Simulation summary

Compound; Space group; System; Theory; Remark; Result
interstitial H in amorphous InGaZnO4 of low density (5.24 g/cm³); -; -; DD-PBE0; "a learned potential made the glass; not checked against measurements"; (+1/-1) transition level standard deviation over samples (most stable site per charge, only hydride configurations in the -1 state) 0.14 eV
LaCl3(10-10) surface; -; reaction La(CH3)2* + Cl* → La vacancy + LaCl(CH3)2(g) at a top La atom (originally bonded to 8 Cl), 1.96 nm² cell; r2SCAN+rVV10; not checked against measurements; energy change on desorption of the etch product 4.51 eV
V_O near the SiO2/4H-SiC interface, polar (0001) and (000-1) faces; -; 0.7 Å into the amorphous SiO2 from interface 2, the C face, (000-1), of 4H-SiC against SiO2, at a site bonded to 1 C + 1 Si; HSE; "one site in one model; one charge is only metastable; the defect moves or rebonds away from this site; this method missed its lab check; includes rebonding"; "optical charge-transition level from charge -2 to -1, relative to the 4H-SiC VBM 2.07 eV; E_relax after vertical transition (-2 → -1) 1.19 eV; ΔQ (-1/-2) 3.5 amu^½ Å"
short-circuited W(110)/HfO2(100)/W(110) capacitor with a tetragonal (P42/nmc) film; -; 8 cation planes thick, clamped to the polar phase's lattice, pseudocubic indices, fourfold axis in the plane along the polar phase's long axis, bcc W strained to fit the film, abrupt single-domain model; TASK on r2SCAN+rVV10 geometries; not checked against measurements; through-thickness electric field in the film (absolute value) 0.0 MV/cm
nickel impurity at the Σ5 (210)[001] symmetric tilt boundary in fcc rhodium; -; substituting for Rh, 6.19 solute atoms per nm²; GGA-PBEsol; "the solute changed the boundary's structure; the functionals differ on the solute's moment"; moment on the Ni solute atom 0.00 Bohr magnetons
thallium-doped InAs (F-43m) with a dopant concentration of 5.6×10²⁰ atoms/cm³ (3.12% of the indium replaced); -; periodic array of neutral dopants, at the undoped r2SCAN+rVV10 lattice, no spin-orbit coupling; HSE06 on r2SCAN geometries; not checked against measurements; "ratio of doped to pristine conduction band velocity where EF would lie with one electron per dopant, corrected for the array's zone folding 0.99; Bloch spectral weight of the unfolded CB where EF would lie if each dopant donated one electron 95 %; Tl-derived fraction of the conduction band (CB) at the nominal Fermi level for one electron per impurity 4.5 %; projected weight of the undoped conduction band on the atom to be replaced, at the level one electron per dopant would reach 1.9 %"
Heusler LiAg2In; Fm-3m; r2SCAN structure; PBEsol + Boltzmann transport with a constant relaxation time; the same calculation in r2SCAN missed its lab check on Hall coefficients for a constant mean free path; ordinary Hall effect (OHE) coefficient at 295 K (weak field, negative for electrons) 0.677 ×10⁻¹⁰ m³/C
surface-bound CH2N on IrSi (011) in the b < a < c axis setting, Si-terminated; -; -; RPBE//rev-vdW-DF2; the same calculation in rev-vdW-DF2 missed its lab check; formation energy referenced to gas-phase CH4, NH3 and H2 2.00 eV